single Ru atom adsorbed on a pseudomorphic Rh bilayer on Ir(111); transition-state theory on r2SCAN+rVV10 with PBEsol's prefactor (remark: not checked against measurements; the program warned about an electronic state; functionals disagree on its spin; the slab's magnetism may be an artefact; the added element's arrangement is assumed); adatom hop rate per path along the easy diffusion direction at 25 °C 9.8e+08 s⁻¹; adatom hop rate per path along the easy diffusion direction at 100 °C 5.3e+09 s⁻¹; adatom hop rate per path along the easy diffusion direction at 250 °C 3.6e+10 s⁻¹; adatom hop rate per path along the easy diffusion direction at 400 °C 1e+11 s⁻¹
bare monoclinic ZrO2(-111), N atom (in C6H18N3Zr; bonded to 2 C and Zr) of reacted Zr(NMe2)4 (split into C6H18N3Zr (on O and Zr) and C2H6N (on Zr)), coverage 0.75 per nm²; PBEsol ΔSCF on r2SCAN+rVV10 geometries (remark: its lab check passed, but had no case like this; other products may be lower); BE(N 1s) relative to E_vac of the surface prior to adsorption (single-line experimental calibration) 403.02 eV
Cu2O(100) with 5.6 bridging OH per nm² (a model of copper's native oxide), reaction HfCp2Me2 → Hf(C5H5)2Me* + Me* (with one of the surface's OH pulled off it and onto the Hf in the product's settled form, so that the unit has no bond to the surface; HfCp2Me2 = bis(cyclopentadienyl)dimethylhafnium), 1.43 nm² cell; r2SCAN+rVV10 (remark: this method missed its lab check on barriers); activation barrier from the adsorbed state 0.82 eV; apparent activation energy relative to the separated reactants -0.16 eV
reaction Cu(hfac)(vtms)* → Cu(hfac)* + vtms* on Al-terminated θ-CuAl2(001) precovered with 15.9 Al per nm², 1.83 nm² cell, hfac: hexafluoroacetylacetonate, vtms: vinyltrimethylsilane, SiC5H12; harmonic transition-state theory on optB88-vdW//rev-vdW-DF2 (remark: the same calculation in rev-vdW-DF2 missed its lab check on clean surfaces' barriers; the surface itself rearranges; a bond is so stretched that an adsorbate may be little more than its pieces; an adsorbed state may be short-lived; it may split as it lands; only an estimate, as no saddle converged; may be too fast, as any rise to the separated fragments isn't counted; further bonds break past the saddle); decadic logarithm of the forward rate coefficient in s⁻¹ at 200 °C 9.4; decadic logarithm of the forward rate coefficient in s⁻¹ at 300 °C 10.0; decadic logarithm of the forward rate coefficient in s⁻¹ at 400 °C 10.5
H solute at the CSL-matched Ir(111)‖Ti(0001) interface, one solute per 1.02 nm² of interface, lattice-matched at 16:13 surface cells with a 13.9° twist, mismatch strain of 2.7% and 2.7% taken up by Ti; RPBE (remark: the same calculation in r2SCAN missed its lab check; an idealized interface, with no sites tried inside the Ti; the interface's composition is only metastable; a lower structure may exist; the conductor would break within itself first); Rice-Wang embrittlement energy per solute atom, signed negative for embrittlers and positive for cohesion enhancers, solute ending up on the Ti fracture surface -0.38 eV
amorphous Si3N4 film surface with NH2 and NH site densities of 4.3 and 4.3 nm⁻², respectively, bis(cyclopentadienyl)dihydridomolybdenum adsorbed, lateral cell area: 1.16 nm²; r2SCAN+rVV10 (remark: not checked against measurements; one patch of a glass that a learned potential made; the slab has a lower form); adsorption energy for molecular (undissociated) adsorption, negative if favourable -0.87 eV
amorphous ternary oxide containing gallium and zinc in a mole ratio of 5 to 1, H atom (neighbours Ga at 1.61 Å (which has 3 O), Zn at 1.85 Å (4 O); nearest O at 2.41 and 2.73 Å) at an O vacancy holding one H (charge 0; as H on metal; the missing O was bonded to 2 Ga and 1 Zn; nearest metals Ga at 1.6 Å, Ga at 1.8 Å, Zn at 2.2 Å, Ga at 2.9 Å and Ga at 3.1 Å); r2SCAN meta-GGA (remark: not checked against measurements; a learned potential made the glass; it may ionize in a larger cell; this form is never the stable one in HSE06); ¹H a_iso 211 MHz; ¹H hyperfine coupling tensor principal component (smallest in magnitude) 206 MHz; principal ¹H hyperfine coupling constant of intermediate magnitude 209 MHz; ¹H hyperfine coupling tensor principal component (largest in magnitude) 218 MHz
amorphous indium gallium zinc oxide with an atomic ratio of In:Ga:Zn = 4:1:1, O atom (bonded to 2 In and 1 Ga; 2.25 Å from the defect) at interstitial H (charge +1; as a hydroxyl; nearest metals In at 2.5 Å, In at 2.6 Å, In at 2.8 Å, Ga at 3.1 Å and In at 3.1 Å); r2SCAN meta-GGA (remark: such values missed their lab check; a learned potential made the glass); ¹⁷O quadrupolar coupling constant C_Q 4.22 MHz; η (EFG) 0.47
methyl-terminated amorphous SiO2 with residual OH (2.8 Si-CH3 and 1.4 OH per nm²), a model of SiOCH, tricarbonyl(trimethylenemethane)ruthenium adsorbed on a full inhibitor layer of butyltrihydroxysilane (bound by Si(nBu)(OH)3 → SiC4H11O3* + H*; 2.8 per nm²), less one molecule per cell,, 1.45 nm² slab cell, gas phase at 10 Pa; transition-state theory on r2SCAN+rVV10 (remark: not checked against measurements; one patch of a glass that a learned potential made; the slab may have a lower form; with estimated vibrations); log10 of the fractional coverage of physisorbed or chemisorbed intact molecules in equilibrium with the gas at 250 °C, not counting reactions -6.6
4H-SiC, Cu(Si), 4H polytype, charge 0, spin 3/2, on the hexagonal site of Si, about C3v symmetry, nucleus: C with 3 Si at 1.86 to 1.87 Å and 1 Cu at 2.01 Å, 2.01 Å from the atom with the most spin, mean of 3 alike; r2SCAN on HSE06 geometries (remark: in a test radical the isotropic part was over 25% off the all-electron value); A_iso(¹³C) 24.5 MHz; axial component b of the carbon-13 hyperfine tensor (A∥ = a + 2b) 11.1 MHz
orthorhombic Hf0.5Zr0.5O2(100)/amorphous SiO2 stack, Zr atom (bonded to 6 O at 2.01 to 2.29 Å; 2.2 Å from the defect's centre; 3.7 Å into the orthorhombic Hf0.5Zr0.5O2 from the interface) at an O vacancy (charge +1; spin moment 1 μB; 3.0 Å into the orthorhombic Hf0.5Zr0.5O2 from the interface) in a stack; HSE06 hybrid DFT (remark: one small model of the interface; the alloy is an ordered stand-in); IAO atomic charge of zirconium in the electronic ground state 1.40 e
S in place of one Pd atom in the top plane of the Pd(100) surface, S relaxes off the site; rev-vdW-DF2 (remark: this method missed its lab check on pure metals); substitution energy of S for Pd (S referenced to gas-phase H2S minus H2, Pd to solid Pd) -1.51 eV; segregation energy E_seg with respect to the same type of site at a depth of 3.9 Å (negative if this site is favoured) -1.41 eV
low-density a-InGaZnO4 (ρ = 5.24 g/cm³), O atom (bonded to 3 In; 3.85 Å from the defect) at interstitial H (charge +1; as a hydroxyl; nearest metals In at 2.8 Å, Zn at 2.9 Å, In at 3.0 Å, Zn at 3.0 Å and In at 3.1 Å); r2SCAN meta-GGA (remark: not checked against measurements; a learned potential made the glass; includes a lasting rearrangement of the glass; without the cell's charged background, about 0.2 eV higher per unit of positive charge; with the core hole its sign may differ); O 1s BE shift (initial state only) vs. mean O BE of the defect-free film -0.25 eV; defect-induced initial-state shift in the O 1s binding energy of the same atom -0.18 eV
Si dangling bond bonded to two C atoms and one N atom near the interface between nitrided SiO2 and 4H-SiC(11-20), 0.6 Å into the 4H-SiC from interface 2, total charge +1, reaction: Si-H + H in a bond of the channel → bare Si + H2; r2SCAN + transition-state theory with a kT/h prefactor (remark: one path at one site in one model; the bonds that change differ from those named; the same calculation in HSE06 missed its lab check); base-10 logarithm of the zero-point-corrected forward rate in s⁻¹ at 125 °C 2.4; base-10 logarithm of the zero-point-corrected forward rate in s⁻¹ at 400 °C 6.9; zero-point-corrected log10 of the reverse reaction rate in s⁻¹ at 125 °C 0.1; zero-point-corrected log10 of the reverse reaction rate in s⁻¹ at 400 °C 5.6
isolated H⁰–Zr⁰ atom pair, lowest-energy state found, with respect to the isolated atoms; scalar-relativistic LDA (remark: not checked against measurements); pair potential V(r) at r = 0.05 Å 7663.2 eV; pair potential V(r) at r = 0.07 Å 4799.8 eV; pair potential V(r) at r = 0.1 Å 2815.1 eV; pair potential V(r) at r = 0.125 Å 1957.9 eV; pair potential V(r) at r = 0.15 Å 1422.4 eV; pair potential V(r) at r = 0.2 Å 824.6 eV
Gd/F co-substituted polar orthorhombic Hf0.5Zr0.5O2, Gd at 6.25% of the cation sublattice and F at 3.12% of the anion sublattice, zero stress, single Hf15Zr15Gd2O62F2 SQS, homogeneous polarization switching via the tetragonal phase; DFT-LDA (remark: not checked against measurements); energy barrier to polarisation reversal, ΔEb 54.6 meV per formula unit; energy of the switched state relative to the initial state, with the dopant sites unchanged 13.2 meV per formula unit; switched charge density along c divided by two (Ps) 52.5 μC/cm2